DFT-LDA run on W₃Mo₂ in #69, (010)-oriented surface, 6.7 Å thick (remark: doubtful: it includes the strain energy of another functional's geometry) finished: surface energy = 3.75 J m⁻²
PBE+D3 run on Al₃AsSb₂ in #44, (010)-oriented surface, 6.4 Å thick finished: ionization energy = 5.12 eV
GGA-PBEsol run on Co₃Cu₃Al₂ in #166, (101̄0)-oriented surface, 5.8 Å thick finished: surface energy = 2.27 J m⁻²
r²SCAN run on BN in F-43m, (110) surface, 3.8 Å film finished: EA = 5.39 eV; vs experiment: BN (cubic, F-43m): electron affinity -0.3 eV
r²SCAN run on In₂Ga₂As₃Sb in #160, (112̄0)-oriented surface, 8.5 Å thick finished: EA = 3.81 eV
DFT-LDA run on Ga2AlP3 in Cm finished: calculated largest energy gap near the Fermi level = 1.496 eV, calculated occupied-unoccupied gap = 1.496 eV
GGA-PBE run on ZrNi₂ in #227, neutral nickel-on-zirconium antisite (Ni_{Zr}), 24-atom cell, Ni-rich growth conditions finished: energy of formation = -1.72 eV
DFT-LDA run on calcium cyanamide in #166, (112̄0)-oriented surface, 9.3 Å thick finished: calculated band-gap energy = 2.74 eV